First-principles data

At the ωB97M(2)//PBE0-D3(BJ) level, the gas-phase reaction [Ba(OH)2]2 → 2 Ba(OH)2 (remark: not checked against measurements) shows a dissociation enthalpy ΔH at 298 K of 217.4 kJ/mol.
According to PBE0-D3(BJ), the gas-phase reaction [Y(iBu)3]2 → 2 Y(iBu)3 (remark: not checked against measurements) has a dissociation enthalpy ΔH at 298 K of 196.7 kJ/mol and a reaction entropy at 298 K and 1 bar of 210 J/(mol K).
At the r2SCAN+rVV10//PBE0-D3(BJ) level, the gas-phase reaction Ta2F10 → 2 TaF5 (remark: not checked against measurements) shows a ΔH_diss at 298 K of 109.6 kJ/mol.
At the CCSD(T)//PBE0-D3(BJ) level, the gas-phase reaction [AgH]2 → 2 AgH (remark: not checked against measurements) shows a dissociation enthalpy ΔH at 298 K of 108.4 kJ/mol.
According to r2SCAN-D4//PBE0-D3(BJ), the gas-phase reaction [La(NEt2)3]2 → 2 La(NEt2)3 (remark: not checked against measurements) has a dissociation enthalpy ΔH at 298 K of 189.3 kJ/mol.
According to r2SCAN-D4//PBE0-D3(BJ), the gas-phase reaction [Cu(triaz)]2 → 2 Cu(triaz) (triaz: 1,3-diisopropyltriazenido) (remark: not checked against measurements; the functionals disagree widely) has a dissociation enthalpy ΔH at 298 K of 464.4 kJ/mol.
At the r2SCAN-D4//PBE0-D3(BJ) level, the gas-phase reaction Co2(CO)8 → 2 Co(CO)4 (remark: not checked against measurements; the dimer is a loose pair) shows a dissociation enthalpy ΔH at 298 K of 121.9 kJ/mol.
At the r2SCAN-D4//PBE0-D3(BJ) level, the gas-phase reaction [VCl4]2 → 2 VCl4 (remark: not checked against measurements; a ground state's spin is unsure; the dimer is a loose pair) shows a dissociation enthalpy ΔH at 298 K of 8.4 kJ/mol.
At the r2SCAN-D4//PBE0-D3(BJ) level, the gas-phase reaction [Zr(OiPr)4]2 → 2 Zr(OiPr)4 (remark: not checked against measurements) shows a dissociation enthalpy ΔH at 298 K of 149.3 kJ/mol.
According to CCSD(T)//PBE0-D3(BJ), the gas-phase reaction Al2Me6 → 2 AlMe3 has a dissociation enthalpy ΔH at 298 K of 85.6 kJ/mol.
At the ωB97M-V//PBE0-D3(BJ) level, the gas-phase reaction [B(vinyl)3]2 → 2 B(vinyl)3 (remark: not checked against measurements; the dimer is a loose pair) shows a dissociation enthalpy ΔH at 298 K of 18.5 kJ/mol, a Gibbs energy change on reaction at 298 K and 1 bar of -26 kJ/mol, a Gibbs energy change on reaction at 500 K and 1 bar of -59 kJ/mol and a Gibbs energy change on reaction at 700 K and 1 bar of -92 kJ/mol.
According to CCSD(T)//PBE0-D3(BJ), the gas-phase reaction [AlCl2(NH2)]2 → 2 AlCl2(NH2) (remark: not checked against measurements) has a dissociation enthalpy ΔH at 298 K of 276.6 kJ/mol.
At the CCSD(T)//PBE0-D3(BJ) level, the gas-phase reaction [Ga(OEt)]2 → 2 Ga(OEt) (remark: not checked against measurements) shows a dissociation enthalpy ΔH at 298 K of 128.5 kJ/mol.
According to PBE0-D3(BJ), the gas-phase reaction [BH2(OiPr)]2 → 2 BH2(OiPr) (remark: not checked against measurements) has a dissociation enthalpy ΔH at 298 K of 55.1 kJ/mol and a reaction entropy at 298 K and 1 bar of 213 J/(mol K).
According to r2SCAN-D4//PBE0-D3(BJ), the gas-phase reaction [Ge(OMe)2]2 → 2 Ge(OMe)2 (remark: not checked against measurements) has a dissociation enthalpy ΔH at 298 K of 103.3 kJ/mol.
At the ωB97M(2)//PBE0-D3(BJ) level, the gas-phase reaction [MnCl2]2 → 2 MnCl2 (remark: not checked against measurements; a ground state's spin is unsure) shows a dissociation enthalpy ΔH at 298 K of 147.7 kJ/mol.
According to ωB97M(2)//PBE0-D3(BJ), the gas-phase reaction [Ga(nPr)3]2 → 2 Ga(nPr)3 has a dissociation enthalpy ΔH at 298 K of 19.7 kJ/mol.
According to PBE0-D3(BJ), the gas-phase reaction Mo2O4Cl4 → 2 MoO2Cl2 (remark: not checked against measurements) has a ΔH_diss at 298 K of 23.9 kJ/mol and a reaction entropy at 298 K and 1 bar of 167 J/(mol K).
According to CCSD(T)//PBE0-D3(BJ), the gas-phase reaction Cu2I2 → 2 CuI (remark: not checked against measurements) has a ΔH_diss at 298 K of 244.3 kJ/mol.
At the PBE0-D3(BJ) level, the gas-phase reaction [GaH2Cl]2 → 2 GaH2Cl (remark: not checked against measurements) shows a dissociation enthalpy ΔH at 298 K of 108.1 kJ/mol and a reaction entropy at 298 K and 1 bar of 159 J/(mol K).
At the ωB97M(2)//PBE0-D3(BJ) level, the gas-phase reaction [ZrF4]2 → 2 ZrF4 (remark: not checked against measurements) shows a dissociation enthalpy ΔH at 298 K of 97.4 kJ/mol.
At the PBE0-D3(BJ) level, the gas-phase reaction [InH2Br]2 → 2 InH2Br (remark: not checked against measurements) shows a dissociation enthalpy ΔH at 298 K of 119.9 kJ/mol and a reaction entropy at 298 K and 1 bar of 157 J/(mol K).
According to r2SCAN-D4//PBE0-D3(BJ), the gas-phase reaction [Sn(NEt2)2]2 → 2 Sn(NEt2)2 (remark: not checked against measurements) has a dissociation enthalpy ΔH at 298 K of 117.3 kJ/mol.
At the ωB97M-V//PBE0-D3(BJ) level, the gas-phase reaction [GaMe2(NH2)]2 → 2 GaMe2(NH2) (remark: not checked against measurements) shows a dissociation enthalpy ΔH at 298 K of 182.7 kJ/mol, a Gibbs energy change on reaction at 298 K and 1 bar of 117 kJ/mol, a Gibbs energy change on reaction at 500 K and 1 bar of 73 kJ/mol and a Gibbs energy change on reaction at 700 K and 1 bar of 30 kJ/mol.
At the CCSD(T)//PBE0-D3(BJ) level, the gas-phase reaction [AlCl2(NMe2)]2 → 2 AlCl2(NMe2) (remark: not checked against measurements) shows a dissociation enthalpy ΔH at 298 K of 275.3 kJ/mol.
According to PBE0-D3(BJ), the gas-phase reaction Ta2Br10 → 2 TaBr5 (remark: not checked against measurements) has a ΔH_diss at 298 K of 60.2 kJ/mol and a reaction entropy at 298 K and 1 bar of 196 J/(mol K).
At the ωB97M-V//PBE0-D3(BJ) level, the gas-phase reaction [Ca(NEt2)2]2 → 2 Ca(NEt2)2 (remark: not checked against measurements) shows a dissociation enthalpy ΔH at 298 K of 233.9 kJ/mol, a Gibbs energy change on reaction at 298 K and 1 bar of 164 kJ/mol, a Gibbs energy change on reaction at 500 K and 1 bar of 118 kJ/mol and a Gibbs energy change on reaction at 700 K and 1 bar of 73 kJ/mol.
At the ωB97M(2)//PBE0-D3(BJ) level, the gas-phase reaction [Au(iPr-fmd)]2 → 2 Au(iPr-fmd) (iPr-fmd: N,N'-diisopropylformamidinato) (remark: not checked against measurements) shows a dissociation enthalpy ΔH at 298 K of 548.8 kJ/mol.
According to PBE0-D3(BJ), the gas-phase reaction [Zr(vinyl)4]2 → 2 Zr(vinyl)4 (remark: not checked against measurements) has a dissociation enthalpy ΔH at 298 K of 70.6 kJ/mol and a reaction entropy at 298 K and 1 bar of 224 J/(mol K).
According to r2SCAN-D4//PBE0-D3(BJ), the gas-phase reaction [GaH2(NEt2)]2 → 2 GaH2(NEt2) (remark: not checked against measurements) has a dissociation enthalpy ΔH at 298 K of 191.7 kJ/mol.
At the ωB97M-V//PBE0-D3(BJ) level, the gas-phase reaction [In(NH2)3]2 → 2 In(NH2)3 (remark: not checked against measurements) shows a dissociation enthalpy ΔH at 298 K of 192.1 kJ/mol, a Gibbs energy change on reaction at 298 K and 1 bar of 141 kJ/mol, a Gibbs energy change on reaction at 500 K and 1 bar of 102 kJ/mol and a Gibbs energy change on reaction at 700 K and 1 bar of 62 kJ/mol.
According to CCSD(T)//PBE0-D3(BJ), the gas-phase reaction [Ga(OMe)]2 → 2 Ga(OMe) (remark: not checked against measurements) has a dissociation enthalpy ΔH at 298 K of 126.7 kJ/mol.